Computed values

Ba2P in Pnnm by r²SCAN -> cell volume per atom 46.4 Å3/atom
Ca6Se3O2 in C2/m by r²SCAN -> softest optical mode frequency at q = 0 (negative if unstable) 69.91 cm-1